indium tin bromide In2SnBr4 (C2/m)
functional: PBEsol
computed smallest direct gap: 1.724 eV